1. (100)-oriented ScPd5Ag2 surface in I4/mmm, d_slab = 6.0 Å: HSE06 hybrid DFT work function φ 4.36 eV
2. (100)-oriented MgLa2 surface in Cmcm, d_slab = 7.6 Å: r2SCAN meta-GGA work function φ 2.77 eV